CoSi$_{2}$(001)/Pca2_1-Hf$_{0.5}$Zr$_{0.5}$O$_{2}$(001)/CoSi$_{2}$(001) junction in short circuit with Si termination of both electrodes, 8 cation planes thick, ordered alloy, fluorite-type CoSi2 strained to fit the film, abrupt single-domain model, polarization counted from cubic fluorite, with 1/2 O added for each outermost cation at its top interface, polarized away from the top interface, at the interface that the polarization points toward
functional: r2SCAN+rVV10
remark: not checked against measurements; the electrode is strained by up to 5.1%
number of contacts from film O to electrode Si, normalized by interface area: 7.6 per nm²
minimum O(film)–Si(electrode) interatomic distance d$_{min}$: 1.72 Å
mean contact distance d(O_film–Si_electrode): 1.72 Å
number of contacts from film Hf to electrode Si, normalized by interface area: 15.1 per nm²
minimum Hf(film)–Si(electrode) interatomic distance d$_{min}$: 2.85 Å
mean contact distance d(Hf_film–Si_electrode): 2.99 Å